Computed values

We ran r²SCAN on CaSc2ThO6 (Pmc21, #26) and found that its density is 5.92 g/cm³ and its cohesive energy is 7.10 eV/atom.

When TlSc2O3Cl3 (P-3m1, #164) is calculated with r2SCAN+rVV10, the shear modulus is 21 GPa and the Young's modulus is 55 GPa.

When SrI2 (Pnma, #62) is calculated with HSE, the calculated least direct gap is 4.67 eV.

We ran HSEsol on CsAuTe (Pmma) and found that its net moment is 0.00 μB per atom.